DFT results

Within HSE06, Si on C's site near the interface of nitrided SiO2 on the polar faces of 4H-SiC (5.8 Å into the 4H-SiC from interface 2, the C face, (000-1), of 4H-SiC against nitrided SiO2, at a site bonded to 4 Si) (remark: one site in one model; one charge is only metastable; this method missed its lab check) is found to have an ε(+2/+1) − E_VBM, 4H-SiC of -0.24 eV, an ε(+2/+1) relative to the conduction band minimum of 4H-SiC, measured downward of 3.37 eV, a thermodynamic charge-state transition energy (+2/+1) measured from the valence band top of amorphous SiO2 of 2.10 eV and a trap level (+2/+1) below EC of a-SiO2 of 5.37 eV.